Computed values

| Formula | Case | Theory | Remark | Result |
|---|---|---|---|---|
| a-InGaZnO₄ (low density, 4.75 g/cc) | O atom (bonded to 1 In, 1 Ga and 1 Zn at 1.89 to 2.09 Å), melt-quench model no. 6, without defects | HSE06 on r2SCAN geometries | such values missed their lab check; a learned potential made the glass | quadrupole coupling C_Q of ¹⁷O 4.19 MHz |
| amorphous In-Ga-Zn oxide (In:Ga:Zn = 1:1:4) | O atom (bonded to 2 In and 1 Zn; to 2 In and 2 Zn without the defect; 2.98 Å from the defect) at an O vacancy (charge 0; the missing O was bonded to 1 In and 3 Zn; nearest metals Zn at 1.5 Å, Zn at 1.7 Å, Zn at 1.8 Å, In at 2.3 Å and Zn at 3.3 Å) | r²SCAN | such values missed their lab check; a learned potential made the glass | quadrupole coupling C_Q of ¹⁷O -2.94 MHz; field-gradient asymmetry η 0.71 |
| amorphous In-Ga oxide (In:Ga = 3:1) | O atom (bonded to 3 In; 3.63 Å from the defect) at an O vacancy holding one H (charge -1; as H on metal; the missing O was bonded to 3 In and 1 Ga; nearest metals In at 2.0 Å, Ga at 2.1 Å, In at 2.5 Å, In at 3.3 Å and In at 3.6 Å) | r²SCAN | such values missed their lab check; a learned potential made the glass; it may ionize in a larger cell; metals trap two of the electrons, and in HSE06 such forms are almost never as stable as charge +1; includes a lasting rearrangement of the glass | quadrupole coupling C_Q of ¹⁷O 5.08 MHz; field-gradient asymmetry η 0.62 |
| amorphous 1:3:6 indium-gallium-zinc oxide | O atom (bonded to 4 Zn at 1.92 to 2.03 Å), melt-quench model no. 2, without defects | HSE06 on r2SCAN geometries | such values missed their lab check; a learned potential made the glass | quadrupole coupling C_Q of ¹⁷O 1.73 MHz |
| amorphous ternary oxide containing indium and gallium in a mole ratio of 1 to 1 | O atom (of a hydroxyl; neighbours Ga at 1.95 Å (which has 5 O), In at 2.37 Å (4 O), In at 2.39 Å (6 O); H at 0.983 Å; 0.98 Å from the defect) at interstitial H (charge -1; as a hydroxyl; nearest metals Ga at 2.5 Å, In at 2.7 Å, Ga at 2.8 Å, In at 3.1 Å and Ga at 3.3 Å) | r²SCAN | such values missed their lab check; a learned potential made the glass; it may ionize in a larger cell; metals trap two of the electrons, and in HSE06 such forms are almost never as stable as charge +1; includes a lasting rearrangement of the glass | quadrupole coupling C_Q of ¹⁷O -4.95 MHz; field-gradient asymmetry η 0.54 |
| amorphous ternary oxide containing gallium and zinc in a mole ratio of 1 to 5 | O atom (bonded to 4 Zn; 3.80 Å from the defect) at interstitial H (charge +1; as a hydroxyl; nearest metals Zn at 2.4 Å, Zn at 2.5 Å, Zn at 2.5 Å, Zn at 2.6 Å and Zn at 2.6 Å) | LAK on r2SCAN geometries | such values missed their lab check; a learned potential made the glass | quadrupole coupling C_Q of ¹⁷O 1.29 MHz |
| amorphous In-Ga-Zn oxide (In:Ga:Zn = 10:1:1) | O atom (bonded to 3 In and 1 Zn; 2.55 Å from the defect) at interstitial H (charge -1; as H on metal; nearest metals In at 2.0 Å, In at 2.0 Å, In at 2.5 Å, In at 3.0 Å and Zn at 3.1 Å) | HSE06 on r2SCAN geometries | such values missed their lab check; a learned potential made the glass; usually not the lowest form at this charge | quadrupole coupling C_Q of ¹⁷O -2.25 MHz |
| amorphous In-Ga-Zn oxide (In:Ga:Zn = 2:2:1) | O atom (bonded to 1 In, 1 Ga and 2 Zn at 1.87 to 2.36 Å), defect-free, quenched sample 7 | r2SCAN with semicore states | such values missed their lab check; a learned potential made the glass | quadrupole coupling C_Q of ¹⁷O 2.09 MHz |
| amorphous In-Ga-Zn oxide (In:Ga:Zn = 1:1:2) | O atom (bonded to 2 Ga and 1 Zn at 1.84 to 1.96 Å), defect-free, quenched sample 4 | r²SCAN | such values missed their lab check; a learned potential made the glass | quadrupole coupling C_Q of ¹⁷O 5.56 MHz; field-gradient asymmetry η 0.43 |
| amorphous ternary oxide containing indium and zinc in a mole ratio of 1 to 3 | O atom (bonded to 2 In and 2 Zn; 2.88 Å from the defect) at an O vacancy holding one H (charge +1; as H on metal; the missing O was bonded to 2 In and 2 Zn; nearest metals In at 2.1 Å, Zn at 2.2 Å, In at 2.5 Å, Zn at 2.7 Å and Zn at 2.7 Å) | HSE06 on r2SCAN geometries | such values missed their lab check; a learned potential made the glass | quadrupole coupling C_Q of ¹⁷O 3.96 MHz |
| amorphous Ga₂O₃ (a-Ga₂O₃) | O atom (bonded to 3 Ga; 2.60 Å from the defect) at an O vacancy holding one H (charge +1; as H on metal; the missing O was bonded to 3 Ga; nearest metals Ga at 1.7 Å, Ga at 2.0 Å, Ga at 2.0 Å, Ga at 2.9 Å and Ga at 3.1 Å) | LAK on r2SCAN geometries | such values missed their lab check; a learned potential made the glass | quadrupole coupling C_Q of ¹⁷O 5.57 MHz |
| amorphous 1:2:1 indium-gallium-zinc oxide | O atom (bonded to 2 Ga and 1 Zn; 2.93 Å from the defect) at an O vacancy (charge +2; the missing O was bonded to 1 In, 2 Ga and 1 Zn; nearest metals Ga at 2.4 Å, Zn at 2.5 Å, In at 2.5 Å, Ga at 2.8 Å and Ga at 3.6 Å) | HSE06 on r2SCAN geometries | such values missed their lab check; a learned potential made the glass | quadrupole coupling C_Q of ¹⁷O 4.72 MHz |
| amorphous ternary oxide containing gallium and zinc in a mole ratio of 5 to 1 | O atom (bonded to 4 Ga; to 3 Ga without the defect; 3.70 Å from the defect) at an O vacancy holding one H (charge +1; as H on metal; the missing O was bonded to 3 Ga; nearest metals Ga at 1.7 Å, Ga at 1.8 Å, Ga at 2.2 Å, Ga at 3.5 Å and Ga at 3.5 Å) | r²SCAN | such values missed their lab check; a learned potential made the glass | quadrupole coupling C_Q of ¹⁷O 3.29 MHz; field-gradient asymmetry η 0.28 |
| amorphous 2:1:2 indium-gallium-zinc oxide | O atom (neighbours Ga at 1.91 Å (which has 5 O), In at 2.04 Å (5 O), In at 2.19 Å (6 O); 3.23 Å from the defect) at an O vacancy holding one H (charge -1; as H on metal; the missing O was bonded to 3 In; nearest metals In at 2.1 Å, In at 2.1 Å, In at 2.2 Å, Ga at 3.3 Å and In at 3.3 Å) | HSE06 on r2SCAN geometries | such values missed their lab check; a learned potential made the glass; metals trap two of the electrons, and in HSE06 such forms are almost never as stable as charge +1 | quadrupole coupling C_Q of ¹⁷O 5.15 MHz; field-gradient asymmetry η 0.84 |
| amorphous 3:1:2 indium-gallium-zinc oxide | O atom (bonded to 2 In and 2 Zn at 1.96 to 2.31 Å), melt-quench model no. 1, without defects | HSE06 on r2SCAN geometries | such values missed their lab check; a learned potential made the glass; the sign means little, as η is near 1 | quadrupole coupling C_Q of ¹⁷O -3.24 MHz |
| amorphous 5:1:6 indium-gallium-zinc oxide | O atom (neighbours Ga at 1.85 Å (which has 4 O), In at 2.03 Å (5 O), In at 2.18 Å (5 O); 2.85 Å from the defect) at an O vacancy holding one H (charge +1; as H on metal; the missing O was bonded to 3 In; nearest metals In at 2.1 Å, In at 2.3 Å, In at 2.6 Å, In at 2.9 Å and In at 3.3 Å) | LAK on r2SCAN geometries | such values missed their lab check; a learned potential made the glass | quadrupole coupling C_Q of ¹⁷O 4.95 MHz; field-gradient asymmetry η 0.31 |
| amorphous ternary oxide containing indium and zinc in a mole ratio of 1 to 5 | O atom (bonded to 1 In and 3 Zn at 1.94 to 2.42 Å), melt-quench model no. 1, without defects | LAK on r2SCAN geometries | such values missed their lab check; a learned potential made the glass | quadrupole coupling C_Q of ¹⁷O 3.71 MHz |
| amorphous 2:1:1 indium-gallium-zinc oxide | O atom (bonded to 2 In and 2 Zn at 2.04 to 2.21 Å), melt-quench model no. 6, without defects | r²SCAN | such values missed their lab check; a learned potential made the glass; the sign means little, as η is near 1 | quadrupole coupling C_Q of ¹⁷O 1.18 MHz; field-gradient asymmetry η 0.98 |
| amorphous In-Ga-Zn oxide (In:Ga:Zn = 1:3:2) | O atom (bonded to 2 In, 1 Ga and 1 Zn; to 1 In, 1 Ga and 1 Zn without the defect; 2.75 Å from the defect) at an O vacancy (charge 0; the missing O was bonded to 2 In and 1 Ga; nearest metals Ga at 1.6 Å, In at 1.7 Å, In at 2.2 Å, Zn at 2.7 Å and Ga at 2.7 Å) | HSE06 on r2SCAN geometries | such values missed their lab check; a learned potential made the glass | quadrupole coupling C_Q of ¹⁷O -1.41 MHz |